Compound  System  Method  Smallest-magnitude principal value of the ¹⁷O hyperfine tensor [MHz]  ¹⁷O A-tensor eigenvalue of intermediate magnitude [MHz]  Largest-magnitude principal value of the ¹⁷O hyperfine tensor [MHz]  Core-polarization contribution to the ¹⁷O isotropic hyperfine coupling constant [MHz]
zircon-type HfSiO4  Si_Hf–La_Hf center, charge -2, spin 1/2, about C1 symmetry, nucleus: O with 2 Si at 1.64 to 1.77 Å and 1 La at 2.41 Å, 1.77 Å from the atom with the most spin  HSE06  -36.9  -37.2  -64.0  6.39